Compound	Space group	Functional	ΔH<sub>f</sub> [eV atom⁻¹]
MnPdZn	P4/mmm	r2SCAN	-0.38